Calculated properties

Calculations on MgAg2Ge (magnesium silver germanide) in P4/mmm with r²SCAN yield a volume of 17.6 Å³/atom.
With r²SCAN, we obtain for ScRh3In2 intermetallic in Cmmm a states at the Fermi level per eV per atom of its element (Sc 3d) of 0.23, a states at the Fermi level per eV per atom of its element (Rh 4d) of 0.32, a states at the Fermi level per eV per atom of its element (In 5s) of 0.021 and a states at the Fermi level per eV per atom of its element (In 5p) of 0.17.
Calculations on Ba3Sb2S7 in C2/c with r2SCAN+rVV10 yield an elastic constant (C46) of 0.8 GPa.
Calculations on Y2Au3Ga5 intermetallic in P-4m2 with r²SCAN yield a field gradient Vzz (Y) of 4.91 ×10²¹ V/m² and a field gradient's asymmetry (Y) of 0.13.
Calculations on RbTlSnI4 (rubidium thallium tin iodide) in I4mm with r2SCAN+rVV10 yield an electron density of states mass of 0.71 m_e, an effective density of conduction states at 300 K of 1.5e+19 per cm³, a distance to the next conduction band of 0.00 eV, a hole mass of 0.12 m_e, a hole density of states mass of 0.44 m_e and an effective density of valence states at 300 K of 7.4e+18 per cm³.
Calculations on Ni4SnSe8 (nickel tin selenide) in F-43m with r²SCAN yield a states at the Fermi level of 0.48 per eV per atom.
With r²SCAN, we obtain for PrMgRh in Pnma a reflectance (450 nm) of 57 %, a reflectance (550 nm) of 57 %, a reflectance (633 nm) of 54 % and a reflectance (650 nm) of 53 %.
Calculations on CaScMg2 in P4/mmm with r²SCAN yield a quadrupole coupling size (Sc) of 10.9 MHz, a highest NQR line (Sc) of 2.34 MHz and a field gradient Vzz (Mg) of 0.03 ×10²¹ V/m².
Calculations on Y6Cu2N (yttrium copper nitride) in P21/c with r²SCAN yield an energy of formation of -0.52 eV/atom.
Calculations on PrScTeO6 in P-31c with r²SCAN (remark: 4f levels left out) yield an energy above hull of 18 meV/atom, a density of 5.43 g/cm³ and a formation energy with spin-orbit coupling of -2.659 eV/atom.
Calculations on Ba3Fe2ZrO8 (barium iron zirconium oxide) in P-3m1 with r2SCAN+U yield an energy of formation of -2.77 eV/atom.
With r2SCAN+U, we obtain for BaMn2(PO4)2 in R-3 a mean spins with what they induce (Mn) of 5 μB.
Calculations on minrecordite (CaZn(CO3)2) with r2SCAN shifted to the HSE06 gap yield an onset of direct absorption at 1 per μm of 7.11 eV, a calculated onset above band gap of 0.94 eV, an onset of direct absorption at 10 per μm of 7.54 eV, a direct absorption at 589 nm of 0.00 per μm and an efficiency of an ideal solar cell 0.5 μm thick by direct absorption of 0.0 %.
With r²SCAN, we obtain for Sc2MgPd4Ga intermetallic in R-3m a volume of 16.4 Å³/atom.
With r²SCAN, we obtain for Sc3CSe in Cmcm a bulk over shear modulus of 1.45, a longitudinal sound speed of 6.53 km/s, a transverse sound speed of 3.91 km/s, a mean sound speed of 4.33 km/s, a Debye temperature of 499 K and a minimum lattice thermal conductivity of 1.2 W/(m K).
Calculations on La3Ni3Ge (lanthanum nickel germanide) in C2/m with r²SCAN yield a volume of 21.9 Å³/atom.
Calculations on HgAl2Po4 in I-4 with r2SCAN+rVV10 yield a mean electron mass of 0.07 m_e.
Calculations on Ca6Sb3As in P21/c with r2SCAN+rVV10 shifted to the HSE06 gap yield a calculated onset above band gap of 0.37 eV, an onset of direct absorption at 10 per μm of 2.12 eV, a direct absorption at 589 nm of 8.6 per μm and an efficiency of an ideal solar cell 0.5 μm thick by direct absorption of 20.5 %.
With r²SCAN, we obtain for Ca2Ni4Ga3Si (calcium nickel gallium silicide) in P-4m2 a nearest neighbours (Ni–Ga) of 2.36 Å, a nearest neighbours (Ni–Si) of 2.36 Å and a nearest neighbours (Ca–Ga) of 3.11 Å.
Calculations on Tl3Ce2YSe6 (thallium cerium yttrium selenide) in C2/m with r2SCAN+rVV10 yield a mean Bader charge (Tl) of 0.56 e, a mean Bader charge (Ce) of 1.79 e, a mean Bader charge (Y) of 1.95 e and a mean Bader charge (Se) of -1.20 e.
With r2SCAN+U shifted to the HSE06 gap, we obtain for TlCoF5 (thallium cobalt fluoride) in C2/c a calculated onset above band gap of 0.68 eV, an onset of direct absorption at 10 per μm of 3.87 eV, a direct absorption at 589 nm of 0.025 per μm and an efficiency of an ideal solar cell 0.5 μm thick by direct absorption of 9.3 %.
Calculations on Zr6CoGa2 intermetallic in P-62m with r²SCAN yield a field gradient Vzz (Co) of 9.27 ×10²¹ V/m², a field gradient's asymmetry (Co) of 0.00, a quadrupole coupling size (Co) of 94.1 MHz, a highest NQR line (Co) of 20.2 MHz, a field gradient Vzz (Ga) of 9.22 ×10²¹ V/m² and a field gradient's asymmetry (Ga) of 0.00.
Calculations on C12H8O10P2W2 in P-1 with r2SCAN+rVV10 shifted to the HSE06 gap yield a refractive index at 589 nm (at 33° from c) of 2.10, a refractive index at 589 nm (at 41° from b) of 2.26 and a refractive index at 589 nm (at 29° from a) of 2.28.
With r²SCAN, we obtain for AgCuSc2O4 (silver copper scandium oxide) in P-6m2 a distance to the next valence band of 0.55 eV.